{"compound": "ordered Sn0.75Ge0.25O2", "space_group": "Cmmm", "system": "neutral O monovacancy (site 1 of 3), 48-atom host supercell", "method": "HSEsol", "calculated largest spacing between adjacent energy levels near the Fermi level [eV]": 2.174, "calculated E_gap (HOMO-LUMO) [eV]": 2.174}
{"compound": "ordered NbS0.5Se1.5", "space_group": "P3m1", "system": "neutral interstitial B, 24-atom cell, chemical potentials of the pure elements", "method": "r2SCAN+rVV10", "remark": "doubtful: it includes the strain energy of another functional's geometry", "energy of formation [eV]": 0.45}
{"compound": "Fe2CoNi", "space_group": "P4/mmm", "system": "Li substituting for Ni, 12.5% Li", "method": "DFT-LDA", "average DOS within approximately ±0.4 eV of the Fermi level [states/eV per atom]": 1.181, "spin polarization around the Fermi energy [%]": -53.92, "total spin moment per cell [Bohr magnetons]": 58.37, "maximum local spin moment [Bohr magnetons]": 2.525}
{"compound": "TiSi3C4(11-20) surface", "space_group": "P3m1", "system": "6.3 Å thin film", "method": "r²SCAN", "surface energy σ [J m⁻²]": 2.37}
{"compound": "wurtzite MgTe(11-20) surface", "system": "11.5 Å thin film", "method": "DFT-LDA", "calculated minimum direct energy gap [eV]": 2.437, "measured": "bulk MgTe (β, wurtzite, P63mc): band gap = 3.49 eV (direct)"}
{"compound": "Al3GaSbAs3", "space_group": "Amm2", "method": "r2SCAN+D3(BJ)", "electron effective mass m* [m_0]": 0.09}
{"compound": "willemite-II Si3N4", "space_group": "I-43d", "system": "neutral N vacancy, 28-atom cell, N-rich", "method": "GGA-PBEsol", "energy of formation [eV]": 5.36}
{"compound": "Sn2Si3C4Ge", "space_group": "P3m1", "system": "(11-20) surface, 6.9 Å film", "method": "GGA-PBE", "electron affinity [eV]": 4.37}
{"compound": "Al2CuSiN4(11-20) surface", "space_group": "P-6m2", "system": "7.9 Å thin film", "method": "PET-MAD-S 1.6 (machine-learned potential)", "surface energy σ [J m⁻²]": 1.70}
{"compound": "B27 TiSi(010) surface", "system": "5.5 Å thin film", "method": "GGA-PBE", "surface energy σ [J m⁻²]": 1.90}
{"compound": "Sb3GaSe4Te2", "space_group": "Cm", "method": "PBE+D3(BJ)", "average layer-to-layer distance [Å]": 9.468}
{"compound": "ZrTa2Ga9", "space_group": "C2/m", "system": "(100) surface, 13.8 Å film", "method": "DFT-LDA", "remark": "doubtful: it includes the strain energy of another functional's geometry", "surface energy σ [J m⁻²]": 1.57}
{"compound": "MoP(11-20) surface", "space_group": "P-6m2", "system": "9.6 Å thin film", "method": "GGA-PBEsol", "surface energy σ [J m⁻²]": 2.72}
{"compound": "MoWS3Se", "space_group": "P3m1", "system": "vanadium incorporated on the Mo sublattice, substituted fraction x = 1/4", "method": "PBE+D3(BJ)", "a [Å]": 3.189, "lattice parameter c [Å]": 12.08, "avg. dopant–NN distance (6 neighbors) [Å]": 2.353, "volume change per atom [%]": -1.081}
{"compound": "ZrHf2CN2", "space_group": "Imm2", "method": "GGA-PBE", "remark": "doubtful: it includes the strain energy of another functional's geometry", "ΔEf [eV/atom]": -1.60}
{"compound": "AuAg3", "space_group": "P-6m2", "method": "GGA-PBEsol", "average DOS within approximately ±0.4 eV of the Fermi level [states/eV per atom]": 0.309}